Simulation summary

At the HSE06 level, an oxygen vacancy near the a-Al2O3/β-Ga2O3(-201) interface (3.4 Å into the amorphous Al2O3 from interface 1, at a site bonded to 3 Al) (remark: one site in one model) shows an integrated spin density in charge state +1 of 1 μB, a closest Al–Al distance across the vacancy at charge +1 of 2.82 angstrom and a largest Hirshfeld-projected spin on any one atom, an Al atom, charge state +1 of 0.29 μB.
According to HSE06+D3(BJ), O at an interstitial site near the interface between the MoS2 monolayer and its amorphous HfO2 overlayer (0.1 Å into the monolayer MoS2 from interface 1, bonded to 1 S at charge 0, bonded to 1 H + 1 Hf at charge -2) (remark: one site in one model) has an integrated spin density in charge state 0 of 0.00 μB, a shortest bond distance from the O atom, to a neighbouring S, charge state 0 of 1.495 angstrom and an IAO atomic charge of O for the defect in charge state 0 of -0.87 e.
At the HSE06 level, interstitial O near the interface of HfO2/SiO2 on Si(110) (1.1 Å into the amorphous HfO2 from interface 3, the second interface of SiO2 with HfO2, bonded to 3 Hf + 1 O at charge 0, bonded to 2 Hf at charge -2) (remark: one site in one model; its depth differs with its charge) shows an integrated spin density in charge state -2 of 0.00 μB, a shortest bond distance from the O atom, to a neighbouring Hf, charge state -2 of 1.940 angstrom and an IAO atomic charge of O for the defect in charge state -2 of -0.73 e.
At the RPBE-D3(0) on r²SCAN+rVV10 geometries level, single P atom on free-standing 1H-MoS2 (monolayer), O_S substitutional defect on the upper face (at the transition state for passing through) (remark: bonds of the sheet break open) shows a net spin magnetisation of 1 μB.